DFT results

* amorphous InGaZnO4 of low density (5.24 g/cm³), Ga atom (bonded to 4 O at 1.86 to 1.94 Å), defect-free, quenched sample 2: HSE06 on r2SCAN geometries (remark: such values missed their lab check; a learned potential made the glass) quadrupole coupling C_Q of ⁷¹Ga 20.8 MHz
* the gas-phase dissociation Mo(O2CH) → Mo + O2CH: ωB97M-V//ωB97X-D3(BJ) (remark: not checked against measurements) bond dissociation energy at 0 K 3.80 eV
* amorphous Ga-Zn oxide (Ga:Zn = 1:1), Ga atom (neighbours O at 1.87, 1.88, 1.98 and 2.04 Å; nearest metal Ga at 2.80 Å; 1.64 Å from the defect) at an O vacancy (charge +1; the missing O was bonded to 1 Ga and 2 Zn; nearest metals Ga at 1.6 Å, Zn at 1.9 Å, Zn at 1.9 Å, Zn at 3.4 Å and Zn at 3.5 Å): r2SCAN (remark: a learned potential made the glass; this form is never the stable one in HSE06) net s spin on the atom (in its PAW sphere) 0.034 electrons, net p spin on the atom (in its PAW sphere) 0.033 electrons, net d spin on the atom (in its PAW sphere) 0.010 electrons
* 4H-carborundum (P6_3mc, #186), Zn_Si defect, 4H polytype, charge 0, spin 1, on the hexagonal site of Si, about Cs symmetry, nucleus: Zn with 4 C at 1.96 to 2.12 Å, part of the defect, 2.12 Å from the atom with the most spin: r2SCAN on HSE06 geometries quadrupole coupling eQVzz/h of ⁶⁷Zn -39.6 MHz, net spin on the atom (in its Voronoi cell) 0.152 electrons
* a-In-Ga-O (cation ratio In:Ga = 2:1), In atom (bonded to 6 O; 2.64 Å from the defect) at interstitial H (charge -1; as a hydroxyl; nearest metals Ga at 2.4 Å, In at 2.5 Å, Ga at 2.6 Å, In at 2.6 Å and In at 2.7 Å): LAK on r2SCAN geometries (remark: such values missed their lab check, which had only other elements; a learned potential made the glass; metals trap two of the electrons, and in HSE06 such forms are almost never as stable as charge +1) quadrupole coupling C_Q of ¹¹⁵In -433 MHz
* the reaction cyclo[C(CHC)CH(O)CCHCHCH]* → cyclo[C(CHC)CCHCHCCH(O)]* + H* on Ru(10-15): harmonic transition-state theory on r2SCAN+rVV10//rev-vdW-DF2 (remark: the same calculation in rev-vdW-DF2 missed its lab check on barriers) log10 of the forward rate constant in s⁻¹ (200 °C) 6.5, log10 of the forward rate constant in s⁻¹ (300 °C) 7.7, log10 of the forward rate constant in s⁻¹ (400 °C) 8.5, log10 of the backward rate constant in s⁻¹ (300 °C, per site at unit coverages) 7.1
* bare α-quartz SiO2(0001), closed by siloxane bridges, band of the N-C stretch of CH2 bonded to C and N (mixed with the N-C stretch of CH3 bonded to N; skeletal bend at Hf bonded to three N and O; 3 modes per cell) at the reacting site after the step Hf(NEtMe)4 → Hf(NEtMe)3* + NEtMe*, 1.4 nm² cell: r2SCAN+rVV10 (remark: such values missed their lab check in r2SCAN+rVV10; the product may have lower forms) harmonic wavenumber of the band's lowest mode 1175 cm-1, harmonic wavenumber of the band's highest mode 1185 cm-1
* isolated K⁰–Mn⁰ atom pair, lowest electronic state found, head-on collision, by centre-of-mass energy: scalar-relativistic r2SCAN (remark: not checked against measurements) distance of closest approach (at 1 eV) 2.303 Å, distance of closest approach (at 3 eV) 1.889 Å, distance of closest approach (at 10 eV) 1.503 Å, distance of closest approach (at 30 eV) 1.214 Å, distance of closest approach (at 100 eV) 0.919 Å, distance of closest approach (at 300 eV) 0.697 Å
* reaction MoH2Cp2* → MoH2(Cp)* + (Cp)* on Mo(110) precovered with 6.8 O per nm², 1.75 nm² cell: harmonic transition-state theory on r2SCAN+rVV10//rev-vdW-DF2 (remark: the same calculation in rev-vdW-DF2 missed its lab check on clean surfaces' barriers; may be too fast, as any rise to the separated fragments isn't counted) log10 of the forward rate constant in s⁻¹ (200 °C) 12.5, log10 of the forward rate constant in s⁻¹ (300 °C) 12.5, log10 of the forward rate constant in s⁻¹ (400 °C) 12.6, log10 of the reaction probability per collision from the gas (300 °C, if the layer doesn't block it) 0.0
* amorphous In-Ga-Zn-O (In:Ga:Zn = 2:1:3), O atom (bonded to 2 Ga and 2 Zn at 1.93 to 2.19 Å), defect-free, quenched sample 2: LAK on r2SCAN geometries (remark: such values missed their lab check; a learned potential made the glass) quadrupole coupling C_Q of ¹⁷O 3.41 MHz
* gas-phase dissociation WO2(OEt)2⁻ → WO(OEt)2 + O⁻: ωB97M-V//ωB97X-D3(BJ) (remark: not checked against measurements) dissociation energy at 0 K 6.25 eV
* gaseous IrH(CO)2, name: dicarbonylhydridoiridium: B2GP-PLYP-D3(BJ)//ωB97X-D3(BJ) (remark: not checked against measurements) vertical ionization energy 8.69 eV, adiabatic ionization energy 8.33 eV, vertical electron affinity 1.31 eV, adiabatic electron affinity 1.78 eV, anion vertical detachment energy 2.27 eV
* gas-phase ion-pair formation e⁻ + GaMe2(GeH3) → GaMe(GeH3)⁺ + CH3⁻ + e⁻: CCSD(T)//ωB97X-D3(BJ) (remark: not checked against measurements) thermochemical threshold energy at 0 K 9.18 eV
* amorphous In-Ga-Zn oxide (In:Ga:Zn = 2:2:1), O atom (bonded to 2 In, 1 Ga and 1 Zn at 1.84 to 2.60 Å), defect-free, quenched sample 7: LAK on r2SCAN geometries (remark: such values missed their lab check; a learned potential made the glass; the sign means little, as η is near 1) quadrupole coupling C_Q of ¹⁷O -4.10 MHz
* AlH2I/RuAl(100) (Al-terminated): r2SCAN+rVV10//rev-vdW-DF2 (remark: the same calculation in rev-vdW-DF2 missed its lab check) adsorption energy (negative if bound) -2.87 eV, formation energy (against Al(s), HI(g) and H2(g)) -2.86 eV
* diamond-cubic Ge (Fd-3m), vacancy of Ge, at the measured lattice, charge -1, spin 1/2, about Cs symmetry, nucleus: Ge with 3 Ge at 2.49 Å, with the most spin: DD-PBE0 on HSE06 geometries (remark: probably depends on the cell's size; sensitive to the k-mesh) net spin on the atom (in its Voronoi cell) 0.216 electrons
* Al (Fm-3m), A step (close-packed, with a square microfacet) on the (111) surface, unreconstructed, one layer high, from the vicinal (557) surface with terraces 13.9 Å wide: PBEsol (remark: such dipoles came out smaller than the few measured ones) step dipole moment per period (positive if it lowers the work function) -0.063 D
* Al-terminated θ-CuAl2(110) under a thin melt-quenched Al2O3 layer, layer of 49 atoms per nm², mean of 2 samples, cut with its top layer 1.35 Å above the next (Al) layer, termination variant 1, 163 Å² surface cell: LAK + Boltzmann transport (remark: the same calculation in r2SCAN missed its lab check on pure metals; a learned potential made the layer) diffuseness 1 - p of electron scattering (share of drift momentum lost, 0 if specular) 0.772, added resistivity times thickness per surface of a thick film (averaged over current directions) 10.38 μΩ cm nm, added resistivity times thickness per surface of a thick film (current along [001]) 9.45 μΩ cm nm, added resistivity times thickness per surface of a thick film (current along [1-10]) 11.31 μΩ cm nm
* elementary step cyclo[C(CCH2)CHCHCHCH]* → cyclo[C(CCH)CHCHCHCH]* + H* on the Al/Ir-terminated IrAl(110) surface: harmonic transition-state theory on optB88-vdW//rev-vdW-DF2 (remark: the same calculation in rev-vdW-DF2 missed its lab check on barriers) log10 of the forward rate constant in s⁻¹ (200 °C) 6.5, log10 of the forward rate constant in s⁻¹ (300 °C) 7.6, log10 of the forward rate constant in s⁻¹ (400 °C) 8.4, log10 of the backward rate constant in s⁻¹ (300 °C, per site at unit coverages) 4.5, log10 of the reaction probability per collision from the gas (300 °C) 0.0
* amorphous In-Ga-Zn-O (In:Ga:Zn = 5:1:3), O atom (bonded to 2 In, 1 Ga and 1 Zn; 2.94 Å from the defect) at an O vacancy holding one H (charge +1; as H on metal; the missing O was bonded to 1 Ga and 2 Zn; nearest metals Ga at 1.8 Å, Zn at 2.0 Å, Zn at 2.3 Å, Zn at 2.9 Å and Zn at 3.2 Å): HSE06 on r2SCAN geometries (remark: such values missed their lab check; a learned potential made the glass) quadrupole coupling C_Q of ¹⁷O 2.15 MHz
* O2 on Te's site in free-standing monolayer 2H-MoTe2: HSE06 (remark: such values missed their lab check) transition level above valence band (+1/0) -0.11 eV, transition level below conduction band (+1/0) 1.68 eV, transition level relative to the vacuum level (+1/0) -5.33 eV, transition level above valence band (0/-1) 1.32 eV, transition level below conduction band (0/-1) 0.25 eV, transition level relative to the vacuum level (0/-1) -3.89 eV
* isolated MgO(210) slab of 16 cation planes built from the B1 (Fm-3m) phase, 2×1 cell, with 2 HF taken up on each face per 39 Å² cell: r2SCAN+rVV10 (remark: not checked against measurements) mean cation Bader charge in cation layer 1 (counted from the surface, mean of both faces) 1.68 e, mean cation Bader charge in cation layer 2 (counted from the surface, mean of both faces) 1.69 e, mean cation Bader charge in cation layer 3 (counted from the surface, mean of both faces) 1.67 e, mean cation Bader charge in cation layer 4 (counted from the surface, mean of both faces) 1.67 e, mean cation Bader charge in cation layer 5 (counted from the surface, mean of both faces) 1.67 e, mean cation Bader charge in cation layer 6 (counted from the surface, mean of both faces) 1.67 e
* dissociation of adsorbed TiBr2 into adsorbed TiBr and an adsorbed Br atom on Al-terminated γ-TiAl(110): optB88-vdW//rev-vdW-DF2 (remark: this method puts whole depositions too far uphill) reaction energy (each species adsorbed separately) 0.72 eV
* the reaction Ta(CH3O)* + H* → Ta* + CH3OH* on Si-terminated TaSi2(10-12): rev-vdW-DF2 (remark: this method missed its lab check; the saddle is only one stage's, and another may be higher; DFT didn't follow the whole path) activation barrier from the separately adsorbed reactants 2.30 eV
* Zr2Au (I4/mmm, #139): r2SCAN (remark: the lattice has imaginary phonons at 295 K in one or more functionals) lattice constant a 3.296 Å, lattice constant c 11.676 Å [observed: a = 3.28, c = 11.6 Å (C11b)]
* monoclinic (P21/c) ZrO2 with Ce on 6.25% of the cation sites, clamped to the polar phase's (111) plane at +1% biaxial strain, in its own lowest orientation, one quasi-random Zr30Ce2O64 cell: LDA (remark: not checked against measurements) shortest edge of the pseudocubic cell 4.935 Å, middle edge of the pseudocubic cell 5.060 Å, longest edge of the pseudocubic cell 5.296 Å
* CHCC(a) → CH(a) + C2(a) at the Al-terminated Al3Ta(110) surface: r2SCAN+rVV10//rev-vdW-DF2 (remark: the same calculation in rev-vdW-DF2 missed its lab check) activation barrier from the adsorbed reactant 2.09 eV
* gaseous Mo(NtBu)2Me, name: bis(tert-butylimido)(methyl)molybdenum: ωB97M-V//ωB97X-D3(BJ) (remark: a ground state's spin is unsure) Mo 4d share of the extra electron's orbital in the relaxed anion 67 %, Mo 5s share of the extra electron's orbital in the relaxed anion 26 %, root-mean-square radius of the extra electron's orbital in the relaxed anion 1.6 Å
* the gas-phase dissociative ionization e⁻ + SiHEt2 → SiHEt + C2H5⁺ + 2 e⁻: PBE0-D3(BJ)//ωB97X-D3(BJ) (remark: not checked against measurements) thermochemical threshold energy at 0 K 10.81 eV
* clean GaN(0001) 2x2, Ga adatom model, neutral C atom on N's site, 1.05 nm² cell: rev-vdW-DF2//r2SCAN+rVV10 (remark: r2SCAN+rVV10 missed its lab check; the polar slab has an unscreened field) segregation energy from the sixth atomic layer to the second atomic layer (negative if favourable) -0.63 eV, segregation energy from the sixth atomic layer to the fourth atomic layer (negative if favourable) -0.29 eV
* elementary step Al(CH3)2I* + * → Al(CH3)I* + CH3* on Cu(111): harmonic transition-state theory on r2SCAN+rVV10//rev-vdW-DF2 (remark: the same calculation in rev-vdW-DF2 missed its lab check on barriers) log10 of the forward rate constant in s⁻¹ (200 °C) 5.8, log10 of the forward rate constant in s⁻¹ (300 °C) 6.9, log10 of the forward rate constant in s⁻¹ (400 °C) 7.7, log10 of the reaction probability per collision from the gas (300 °C) 0.0
* Co(0001) with an adatom, reaction CoCl2(CO)* + CO(g) → CoCl2(CO)2* at the added Co atom (originally bonded to 3 Co), 1.31 nm² cell: r2SCAN+rVV10 (remark: not checked against measurements; a state may be metastable) reaction energy of the ligand's uptake -1.43 eV